{"compound": "TiNb2S4", "space_group": "Pnnm", "method": "GGA-PBEsol", "largest atomic moment [μB]": 0.40, "magnetisation [T]": 0.00, "size of the spin polarisation at Fermi level [%]": 0.00, "lead of parallel spins over the best other order [meV per magnetic atom]": -5}
{"compound": "YCuNiS4", "space_group": "P2/m", "method": "r2SCAN+rVV10", "largest atomic moment [μB]": 1.28, "magnetisation [T]": 0.00, "size of the spin polarisation at Fermi level [%]": 0.00, "lead of parallel spins over the best other order [meV per magnetic atom]": -94}
{"compound": "MgSe", "space_group": "P4/nmm", "method": "a fit to the RPA's screening (on r2SCAN's bands)", "inverse range of the screening [Å⁻¹]": 1.15}
{"compound": "CuFeO(OH)2F", "space_group": "P1", "method": "r2SCAN+U+rVV10", "remark": "the magnetic order is undecided", "largest atomic moment [μB]": 3.96, "magnetisation [T]": 0.69, "lead of parallel spins over the best other order [meV per magnetic atom]": -77}
{"compound": "Ni2PdSnO5", "space_group": "C2/c", "method": "r2SCAN+U+rVV10", "net moment [μB per atom]": 0.0}
{"compound": "YBiCo2Se5", "space_group": "Cm", "method": "r2SCAN+rVV10", "largest atomic moment [μB]": 2.27, "magnetisation [T]": 0.00, "lead of parallel spins over the best other order [meV per magnetic atom]": -122}
{"compound": "BiSnSbO6", "space_group": "P312", "method": "r²SCAN", "energy of formation [eV per atom]": -1.6}
{"compound": "LiTa3N4", "space_group": "Pnnm", "system": "(011) face", "method": "r²SCAN", "surface energy [J/m²]": 2.3}
{"compound": "HgWI6", "space_group": "P42/mcm", "method": "r2SCAN+rVV10", "largest atomic moment [μB]": 0.52, "magnetisation [T]": 0.01, "size of the spin polarisation at Fermi level [%]": 53, "lead of parallel spins over the best other order [meV per magnetic atom]": 7}
{"compound": "Na7VO6", "space_group": "P213", "method": "r2SCANh", "calculated band gap [eV]": 3.3}
{"compound": "Ba2SrFeN3", "space_group": "P21/m", "method": "r²SCAN", "calculated band gap [eV]": 0.6}
{"compound": "K3LiSiO4", "space_group": "P21/c", "system": "(10-1) face", "method": "r²SCAN", "surface energy [J/m²]": 0.5}
{"compound": "Be2B2O5", "space_group": "C2", "method": "r²SCAN", "net moment [μB per atom]": 0.0}
{"compound": "LiMn3AlO8", "space_group": "R-3m", "system": "(02-21) face", "method": "r²SCAN", "remark": "may be polar", "surface energy [J/m²]": 1.4}
{"compound": "Mg10Mn2V3O15", "space_group": "Cm", "method": "r2SCAN+U", "energy of formation [eV per atom]": -2.7}
{"compound": "Cu3O2", "space_group": "Cmmm", "method": "r²SCAN", "energy of formation [eV per atom]": -0.5}